DFT results

Compound  Space group  System  Functional  Remark  Result
otherwise H-terminated Si(001)-(2×1)  -  reaction SiH2Cl2(g) → SiH2Cl* + Cl* (dissociative adsorption) at the two atoms of one dimer (bare Si and bare Si), surface cell area 2.36 nm²  transition-state theory on rev-vdW-DF2//r2SCAN+rVV10  r2SCAN+rVV10 missed its lab check on barriers  decadic logarithm of the rate per available site in 1/s, from the gas phase over the barrier, at 1 Torr and 400 °C 3.0; decadic logarithm of the rate per available site in 1/s, from the gas phase over the barrier, at 1 Torr and 600 °C 2.7; decadic logarithm of the rate per available site in 1/s, from the gas phase over the barrier, at 1 Torr and 800 °C 2.5; decadic logarithm of the rate per available site in 1/s, from the gas phase over the barrier, at 1 Torr and 1000 °C 2.4; log10 of the rate coefficient in s⁻¹ for crossing the barrier out of the adsorbed state at 400 °C 11.3; log10 of the rate coefficient in s⁻¹ for crossing the barrier out of the adsorbed state at 600 °C 11.4
La,Ge-codoped t-ZrO₂ (P42/nmc) with 12.5% La and 6.25% Ge on the cation sublattice and 3.12% of O sites vacant for charge compensation  -  unstressed, disorder represented by a single Zr₂₆La₄Ge₂O₆₂ quasirandom cell  r2SCAN+rVV10  the tetragonal cell is distorted, and is tetragonal only on average  average Bader charge of La 2.15 e; average Bader charge of Zr 2.69 e; average Bader charge of Ge 2.49 e; average Bader charge of O -1.34 e
cubic intermetallic RuAl  Pm-3m  (320) face, unreconstructed, vicinal to (110), most stable step-edge termination (PBEsol, mid-range chemical potentials), lowest-coordinated atom 8-fold Al, excess of 0.5 Al atoms per period relative to bulk plus terraces  DFT (PBEsol)  not checked against measurements  specific surface energy (chemical potentials midway between the pure elements' limits) 2.32 J/m^2
dissociative ionization of gas-phase PO₂H by electron impact to give PO₂⁺ + H + 2e⁻  -  -  B2GP-PLYP-D3(BJ)//ωB97X-D3(BJ)  not checked against measurements  thermodynamic threshold energy at 0 K 14.07 eV
near-interface oxygen vacancy in a-ZrO₂/a-Al₂O₃  -  a-Al₂O₃ side, 0.9 Å from interface 1, local coordination 2 Al + 1 Zr  HSE06 hybrid DFT  one site in one model  total spin moment in charge state +2 0.00 μB; d_min(Al-Zr) across the vacancy, q = +2 4.57 Å
α-cristobalite SiO2(101) with 4.9 single silanols per nm²  -  O atom (in Cl3H2HfO3Zr; bonded to H and Hf; accepting an H bond from O) of the adsorbed product of the step Hf-O-H* + ZrCl4 → Hf-O-ZrCl3* + HCl (earlier: HfCl4 binds at O-H and loses Cl as HCl, then H2O replaces the grafted group's Cl with OH, releasing HCl (three times)), coverage 0.61 per nm²  HSE06 ΔSCF on r2SCAN+rVV10 geometries  its lab check passed, but had no case like this; the product may have lower forms  O 1s binding energy (referenced to the vacuum level of the adsorbate-free surface, calibrated to one measured line) 538.18 eV; O 1s chemical shift referenced to the substrate's own O 1s line 0.23 eV
perovskite-structured LaLuO₃  -  pseudomorphic (001) layer, equibiaxial strain -3%, crystal symmetry P21/m, pseudocubic axis convention a ≤ b  PBEsol on r2SCAN+rVV10 geometries  this method missed its lab check  a-axis high-frequency permittivity ε∞ 4.73; electronic dielectric constant ε∞ along b 4.54; high-frequency dielectric constant along c 4.79
ZB AlN containing 6.25% zinc and 2.08% tungsten (cation basis)  -  unstressed, disorder represented by a single Al₄₄Zn₃WN₄₈ quasirandom cell  HSE06 on r2SCAN+rVV10 geometries  not checked against measurements  energy relative to the wurtzite-type (B4) structure 33.7 meV per formula unit
cubic ordered In₀.₇₅Al₀.₂₅As  P-43m  substitutional Co impurity at the Al site, ordered alloy, chemical potentials referenced to the elemental phases  rev-vdW-DF2 with HSE06 band edges  not checked against measurements  E_form (EF at midgap) 2.35 eV; defect charge state q (EF at midgap) -1 e
isolated neutral Ar–Re atom pair  -  lowest-lying state found, rV(r)/(Z_1Z_2) in atomic units  scalar-relativistic r2SCAN  not checked against measurements  screening function φ(0.7 Å) 0.0215; screening function φ(0.8 Å) 0.0149; screening function φ(0.9 Å) 0.0104
an interstitial H2 molecule in amorphous Ga-Zn oxide (Ga:Zn = 2:1)  -  mean over sites beside voids  HISS + transition-state theory with r2SCAN prefactors  a learned potential made the glass; not checked against measurements  log10 k for the minimum-barrier hop of H₂ to a new site (k in s⁻¹), q = 0, at 100 °C 1.1; log10 k for the minimum-barrier hop of H₂ to a new site (k in s⁻¹), q = 0, at 250 °C 4.3; log10 k for the minimum-barrier hop of H₂ to a new site (k in s⁻¹), q = 0, at 400 °C 6.0
(0001) facet of LaF₃  -  reaction La* + 3 F* + HCl(g) → La vacancy + LaF2Cl(g) + HF(g) at a top La atom (originally bonded to 9 F), surface unit cell of 1.33 nm²  RPBE//r2SCAN+rVV10  r2SCAN+rVV10 missed its lab check on which materials etch  overall reaction energy per removed atom 3.10 eV
cubic intermetallic Al₃Sc  Pm-3m  B interstitial migration, in 1 bar B₂H₆ + 1 bar H₂, dilute limit assumed, compound phases excluded  RPBE + harmonic transition-state theory on rescaled r2SCAN geometries and vibrations  not checked against measurements; beyond the dilute limit, so only a formal value  log₁₀[Φ/(atoms m⁻¹ s⁻¹)] at 800 °C 14.0
amorphous 4:2:3 indium-gallium-zinc oxide  -  O atom (bonded to 2 In, 1 Ga and 1 Zn; 3.62 Å from the defect) at interstitial H (charge +1; as a hydroxyl; nearest metals Ga at 2.3 Å, Zn at 2.4 Å, Ga at 2.8 Å, In at 3.1 Å and Zn at 3.2 Å)  r2SCAN meta-GGA  such values missed their lab check; a learned potential made the glass  electric quadrupole coupling constant C_Q of the O-17 nucleus -1.85 MHz; electric-field-gradient (EFG) asymmetry η 0.69
an isolated pair of neutral Mn and Ta atoms  -  lowest electronic state found, head-on collision, by centre-of-mass energy  scalar-relativistic Hartree-Fock  not checked against measurements  minimum internuclear distance at a collision energy of 300 eV 0.839 Å; minimum internuclear distance at a collision energy of 1000 eV 0.632 Å; minimum internuclear distance at a collision energy of 3000 eV 0.4565 Å
Zn(C₂H₅)₂F/Ru(0001) adsorption system  -  -  rev-vdW-DF2  some starts fell apart, so it may be short-lived  adsorbate net charge from Bader charge analysis -0.45 e; ΔΦ_ads at an area of 1.02 nm² per adsorbate -1.03 eV; highest adsorbate normal-mode frequency (harmonic approximation) 2980 cm-1
gas-phase reaction SbH2Et → SbH + C2H6  -  -  transition-state theory on ωB97M-V//PBE0-D3(BJ)  not checked against measurements; the products need a change of spin  log10 k∞ (s⁻¹) at 200 °C -6.5; log10 k∞ (s⁻¹) at 300 °C -3.0; log10 k∞ (s⁻¹) at 400 °C -0.5
reaction MoCp(CO)2(NO)(g) + 3 O2(g) → Mo(s) + 3 CO2(g) + HCN(g) + 3 CO(g) + 2 H2(g)  -  -  CCSD(T) with measured sublimation enthalpies  -  ΔHr at 298 K -12.23 eV
(Y, Nb) co-doped monoclinic ZrO₂ (P21/c) with 6.25% Y and 6.25% Nb on the cation sites  -  +2% biaxial strain relative to the polar phase's (001) plane, lowest-energy orientation for this phase, one Zr₂₈Y₂Nb₂O₆₄ SQS cell  r2SCAN+rVV10  -  calculated density 5.778 g/cm^3; effective frequency of the polar phonons 342 cm-1
interstitial H in a non-crystalline In-Ga-Zn mixed oxide (In:Ga:Zn = 5:1:6 by moles of metal)  -  -  HSE06 (relaxed in HSE06)  a learned potential made the glass; not checked against measurements  σ of the lowest one-hop proton barrier to another O over sites, charge +1 0.27 eV
clean (110) facet of W  -  reaction Mo(CO)6 → Mo(CO)5* + CO* at a full inhibitor layer of 1,2,4-triazole (bound by triazole → C2H3N3*; 2.7 per nm²), 1.48 nm² surface unit cell, gas-phase pressure of 10 Pa  transition-state theory on rev-vdW-DF2//r2SCAN+rVV10  not checked against measurements; an unconfirmed saddle; the product can fall back, so it assumes a further step that takes 1 s; with estimated vibrations  log10 of net reaction events per site per second at 150 °C, disregarding competing reactions 2.9; log10 of net reaction events per site per second at 250 °C, disregarding competing reactions -0.7; log10 of net reaction events per site per second at 350 °C, disregarding competing reactions -3.0
attack of HF in water that breaks the Ge-Ge bond of Ge(GeH₃)(SiH₃)(OH)-GeH₃ (a model cluster for SiGe)  -  adduct-free direct pathway, 1 M etchant, 3 added explicit waters  r2SCAN-D4/SMD//B3LYP-D4  this method missed its lab check  G(reactant complex) − G(separated reactants) at 25 °C 14.8 kJ mol⁻¹; relative free energy of the TS (Ge-F formation, Ge-Ge cleavage and 2 H transfers, separated reactants = 0, 25 °C) 126.4 kJ mol⁻¹; product-complex free energy at 25 °C, referenced to the free reactants 11.6 kJ mol⁻¹
amorphous HfO₂ bearing 6.7 OH groups per square nanometer  -  N atom (bonded to 2 C and Si, and to Hf of the surface) of intact adsorbed SiMe2(NMe2)2, adsorption density 0.84 nm⁻²  HSE06 ΔSCF on r2SCAN+rVV10 geometries  its lab check passed, but had no case like this; one small patch, and a learned potential made the glass  N 1s binding energy (referenced to the vacuum level of the adsorbate-free surface, calibrated to one measured line) 403.38 eV
gaseous Se(vinyl)  -  name: vinylselenium  r2SCAN-D4//ωB97X-D3(BJ)  not checked against measurements  vertical ionization energy 8.62 eV; vertical electron affinity EA_v 1.95 eV; adiabatic electron affinity (EA_a) 2.02 eV; vertical photodetachment energy of the anion 2.03 eV
isolated neutral V–Sr atom pair  -  spin treatment: unrestricted, state: lowest found  scalar-relativistic CCSD(T)  unlike r2SCAN's  number of excess majority-spin electrons at a distance of 1.4 Å 1; number of excess majority-spin electrons at a distance of 1.5 Å 1
reaction Ta((CH3)3CN)(N(CH3)2)3(NH)* → Ta((CH3)3CN)(HN(CH3)2)(N(CH3)2)2N* on N-terminated ε-TaN(10-11)  -  -  harmonic transition-state theory on rev-vdW-DF2  this method missed its lab check on barriers  log10 k_fwd (s⁻¹) at 200 °C 0.4; log10 k_fwd (s⁻¹) at 300 °C 2.5; log10 k_fwd (s⁻¹) at 400 °C 4.0; log₁₀ of the backward rate constant kb (s⁻¹) at 300 °C 3.8
Al(iPr2AMD)(C₂H₅) adsorbed on NiAl(110) with mixed Al–Ni termination  -  iPr-amd: N,N'-diisopropylacetamidinate  rev-vdW-DF2  -  closest Al(ads)–Ni(surf) contact 2.37 Å; nearest-neighbor distance from adsorbate Al to surface Al 2.96 Å; closest N(ads)–Al(surf) contact 2.17 Å; r_max(Al–C), adsorbate-internal bonds 2.46 Å; longest intra-adsorbate C-C bond length 1.53 Å; r_max(Al–N), adsorbate-internal bonds 2.04 Å
amorphous InGaZnO4  -  O atom (bonded to 1 In, 1 Ga and 1 Zn; to 1 In, 1 Ga and 2 Zn without the defect; 1.64 Å from the defect) at interstitial H (charge -1; as a hydroxyl; nearest metals Zn at 2.2 Å, Zn at 2.4 Å, In at 2.8 Å, Ga at 2.9 Å and Zn at 3.1 Å)  HSE06 on r2SCAN geometries  such values missed their lab check; a learned potential made the glass; metals trap two of the electrons, and in HSE06 such forms are almost never as stable as charge +1; includes a lasting rearrangement of the glass  electric quadrupole coupling constant C_Q of the O-17 nucleus -2.91 MHz
gaseous InI  -  name: indium monoiodide  CCSD(T)//ωB97X-D3(BJ)  not checked against measurements  vertical ionization energy 8.71 eV; adiabatic electron affinity (EA_a) 0.68 eV
wurtzite GaN  -  Al–N defect pair (Al_Ga–Nᵢ), charge -1, C1 symmetry, local vibrational mode: the 4th highest of 8, mostly of atoms other than the defect's N and Al  r2SCAN meta-GGA  may lie within the host's longitudinal optical band  harm. freq. 758 cm-1
clean Ge(001)-2×1, strained by +1.5% in its plane  -  reaction BH3(g) → BH2* + H* (dissociative adsorption) at the two atoms of one dimer (bare Ge and bare Ge), 2.64 nm² cell  HSE06-D3(BJ)//r2SCAN+rVV10  r2SCAN+rVV10 missed its lab check on barriers; other bonds change too  backward reaction barrier 0.19 eV
As dangling-bond centre with one As, one Ga and one In neighbour near the interface of Al₂O₃ and As-terminated In₀.₅Ga₀.₅As(001)  -  1.3 Å into the In0.5Ga0.5As from interface 1, the upper As-terminated (001) face of In0.5Ga0.5As against Al2O3, total charge +1, reaction: As-H + H in a bond of the channel → bare As + H2  HSE06 hybrid DFT  one path at one site in one model; the bonds that change differ from those named; the reactants have a lower arrangement; not checked against measurements  Ea (forward) 1.81 eV; energy of reaction (final minus initial state) 1.08 eV